## zero-bias junction of FE Hf0.5Zr0.5O2(001) (Pca2_1) with Ti-terminated TiN(111) on both sides, 8 cation planes thick, ordered alloy, rock-salt TiN strained to fit the film, abrupt single-domain model, polarization counted from cubic fluorite, with 1 O added for each outermost cation at its top interface, polarized toward the top interface
TASK on r2SCAN+rVV10 geometries results
remark: not checked against measurements; a band edge is near the Fermi level in r2SCAN+rVV10, so carriers may spill into the film; electrons in the film probably pin an interface's barrier; the reference film became distorted at an interface
shift of the top interface's electron barrier from the stoichiometric interface's: -0.13 eV